First-principles data

Calculations on a surface Si atom (bonded to F and 3 N; 1.7 Å below the adsorbate-free surface's top heavy atom) beside adsorbed atomic O on amorphous Si₃N₄ with surface densities of 4.3 F per nm² and 4.3 NH per nm² (θ = 0.86 nm⁻²) with r2SCAN+rVV10 (remark: one small patch, and a learned potential made the glass; the surface is metastable, as it has a lower form; a bond of the surface opens) yield a bonded Si–F distance of 1.59 Å, a smallest bonded Si–N distance of 1.70 Å and a longest Si–N bond length of 1.72 Å.